First-principles data

## permingeatite (Cu₃SbSe₄), Ga-on-Cu substitution (GaCu) (site 2 of 2), 1 out of 12
r2SCAN meta-GGA results
density of states within about 0.4 eV of the Fermi level: 0.371 states/eV per atom

## Ni₅Ru₄V₄ (space group I4/m)
HISS results
calculated band gap: 0.00 eV

## CdHgSSe (space group Pmn21), (100) surface, 10.6 Å film
BEEF-vdW results
electron affinity: 4.87 eV

## Sn₄CoRuCa₂ (space group Pm)
HSE06 hybrid DFT results
density of states within about 0.4 eV of the Fermi level: 0.398 states/eV per atom

## Ir₃Ti₂Ca (space group P4/mmm)
r2SCAN meta-GGA results
lattice constant a: 3.061 Å
lattice constant c: 10.59 Å

## BaSr3Bi2S (space group I4mm)
PET-OMat-S (machine-learned potential) results
remark: doubtful: the cell and its end members may not have kept one structure
energy of mixing from Sr4Bi2S and Ba4Bi2S in the I4/mmm structure: -39.32 meV/atom

## CuGdOSe (space group P4/nmm), (100) face, d_slab = 5.8 Å
HISS results
ionization energy: 4.09 eV

## Ta₂ZrHfSi₂ (space group I4mm), (100) face, d_slab = 3.8 Å
BEEF-vdW results
surface energy: 2.47 J/m2